Calculations on the (0001) surface of In2Mo2N3 [P-6m2] with r²SCAN+rVV10 yield a surface formation energy of 0.6 J/m².
Calculations on the (001) facet of Ti$_3$Pt$_2$CuInSn$_2$ [Imm2] with r2SCAN meta-GGA (remark: may be polar) yield a surface formation energy of 1.9 J/m².
With r2SCAN meta-GGA, we obtain for the (170) facet of YTcSi$_2$ [Cmcm] a surface formation energy of 1.6 J/m².
Calculations on the (100) facet of Ge$_2$V$_2$O$_7$ [C2/c] with r²SCAN+U yield a surface formation energy of 0.8 J/m².
With r2SCAN meta-GGA, we obtain for the (11$\bar{2}$0) facet of HfNi$_3$Cu$_2$ [R3m] (spin polarization neglected) a surface formation energy of 2.3 J/m².
Calculations on the (001) surface of Ti2Cu2GeSi [I4mm] with r2SCAN meta-GGA yield a surface formation energy of 1.7 J/m².
Calculations on the (105) facet of TiTaMo [I4mm] with r2SCAN meta-GGA yield a surface formation energy of 2.5 J/m².
With r2SCAN meta-GGA, we obtain for the (001) facet of BaMgGa [P4/nmm] a surface formation energy of 0.3 J/m².
Calculations on the (110) facet of Lu$_2$Si$_2$O$_7$ [Fd$\bar{3}$m] with r2SCAN meta-GGA yield a surface formation energy of 1.3 J/m².
Calculations on the (11$\bar{2}$3) facet of GeOs$_4$Te$_7$ [R3] with r2SCAN meta-GGA yield a surface formation energy of 1.0 J/m².
Calculations on the (01-12) surface of CaScO2 [R-3m] with r2SCAN meta-GGA yield a surface formation energy of 0.8 J/m².
With r2SCAN meta-GGA, we obtain for the (121) facet of Pb$_2$As$_2$O$_7$ [Imma] a surface formation energy of 0.1 J/m².
Calculations on the (120) facet of ZnBe$_4$Se$_5$ [I$\bar{4}$] with r²SCAN+rVV10 yield a surface formation energy of 0.7 J/m².
With r2SCAN meta-GGA, we obtain for the (01-12) surface of Rh5Ge3 [R-3m] a surface formation energy of 1.8 J/m².
Calculations on the (102) facet of Mg$_5$Ta$_4$O$_{15}$ [P1] with r2SCAN meta-GGA yield a surface formation energy of 1.2 J/m².
With r2SCAN meta-GGA, we obtain for the (021) facet of CoNi$_2$ [Cmcm] a surface formation energy of 2.4 J/m².
Calculations on the (111) facet of Th$_3$Tl$_5$ [Cmcm] (differently terminated) with r²SCAN+rVV10 yield a surface formation energy of 1.1 J/m².
With r²SCAN+rVV10, we obtain for the (10$\bar{1}$3) facet of MoB$_4$ [P$\bar{3}$m1] a surface formation energy of 3.3 J/m².
With r²SCAN+rVV10, we obtain for the (010) facet of Sr$_4$Pt [Cmce] a surface formation energy of 0.4 J/m².
Calculations on the (01$\bar{1}$5) facet of Pb$_2$AlNbO$_6$ [Fm$\bar{3}$m] with r2SCAN meta-GGA yield a surface formation energy of 0.9 J/m².
With r2SCAN meta-GGA, we obtain for the (11$\bar{1}$) facet of La$_{16}$SmIr$_{15}$O$_{48}$ [P$\bar{1}$] (remark: may be polar) a surface formation energy of 1.5 J/m².
Calculations on the (001) facet of Sr$_5$As$_2$Te$_2$ [Cmcm] with r²SCAN+rVV10 yield a surface formation energy of 0.6 J/m².
With r2SCAN meta-GGA, we obtain for the (310) facet of Hf$_2$TaOs [Fm$\bar{3}$m] a surface formation energy of 2.1 J/m².
Calculations on the (110) facet of Ag$_3$NbS$_4$ [P$\bar{4}$3m] with r2SCAN meta-GGA yield a surface formation energy of 0.4 J/m².